| Crystal | Space group | Case | Method | Remark | Result |
|---|---|---|---|---|---|
| HZO | Pc, #7 | interstitial H atom complexed with W replacing Hf, net spin moment: 1 μB for charge 0, 2 μB for charge -1, metastable defect configuration for charge -1 | DD-r2SCAN | - | transition level above valence band (0/-1) 4.59 eV; transition level below conduction band (0/-1) 1.74 eV |
| gallium antimonide | - | Bi replacing Ga | HSE06 | an unsure finite-size correction; spin-orbit coupling matters here, and is left out; a charge may not be stable | transition level above valence band (+2/+1) 0.08 eV; transition level below conduction band (+2/+1) 0.80 eV |
| aluminum nitride | - | interstitial H atom complexed with Ca replacing Al, net spin moment: 0 μB for charge 0, 1 μB for charge -1, metastable defect configuration for charge -1 | HSE06 | one charge is never the lowest (negative U) | transition level above valence band (0/-1) 5.54 eV; transition level below conduction band (0/-1) 0.05 eV |
| In3AlAs4 | P-43m, #215 | K replacing In, atomically ordered alloy | DD-RSH-CAM | spin-orbit coupling matters here, and is left out; a charge may not be stable | transition level above valence band (0/-1) 0.61 eV; transition level below conduction band (0/-1) 0.55 eV; transition level above valence band (-1/-2) 0.79 eV; transition level below conduction band (-1/-2) 0.37 eV |
| A-type lanthanum oxide | - | Co replacing La, total spin moment of 2 μB in the -2 charge state and 1 μB in the -3 charge state | DD-r2SCAN | it has rearranged away from the named sites; the host itself traps this carrier about as well | transition level above valence band (-2/-3) 5.57 eV; transition level below conduction band (-2/-3) 0.47 eV |
| silicon | - | interstitial H atom complexed with Pd at a substitutional site, ground-state configuration in each charge state | r2SCAN | the spin is unsure | transition level above valence band (0/-1) 0.63 eV; pressure coefficient of the transition level's height above the valence band (0/-1) -5 meV/GPa; pressure coefficient of the transition level's depth below the conduction band (0/-1) -13 meV/GPa |
| baddeleyite-type hafnium oxide | - | interstitial H atom complexed with a Hf monovacancy, net spin moment: 0 μB for charge -1, 1 μB for charge -2, metastable defect configuration for charge -2 | HSE06 | one charge is never the lowest (negative U) | transition level above valence band (-1/-2) 2.10 eV; transition level below conduction band (-1/-2) 3.62 eV |
| zinc-blende AlP | F-43m | Rh on Al's site | HSE06 | less sure for a partly filled d or f shell | transition level above valence band (+1/0) 0.73 eV; transition level below conduction band (+1/0) 1.56 eV; transition level above valence band (0/-1) 1.54 eV; transition level below conduction band (0/-1) 0.74 eV |